Computed values

Sb2S3 (space group No. 8) was studied in DFT (r2SCAN), where its ΔH_f equals -0.28 eV atom⁻¹. Experimentally, Sb2S3 (amorphous, orange) has a formation enthalpy of -147.3 kJ/mol, or -0.3053 eV/atom (298 K).
Within DFT-PBE, hP12-WB2 (space group No. 194) is found to have a ΔH_f of -0.34 eV atom⁻¹.
LiRh (space group No. 221) was studied in DFT (r2SCAN), where its ΔH_f equals 0.07 eV atom⁻¹.
CaLuAlO4 (space group Pc) was studied in DFT (r2SCAN), where its ΔH_f equals -3.47 eV atom⁻¹.
Within r2SCAN+U, Li2CoF5 (space group No. 15) is found to have a ΔH_f of -2.68 eV atom⁻¹.
YP3O9 (space group C2221) was studied in r2SCAN0, where its ΔH_f equals -2.80 eV atom⁻¹.
Within DFT (r2SCAN), Ti2TcGa (space group Fm-3m) is found to have a ΔH_f of -0.53 eV atom⁻¹.
Cs3ZnCl5 (space group I4/mcm) was studied in r2SCAN+rVV10, where its ΔH_f equals -2.11 eV atom⁻¹.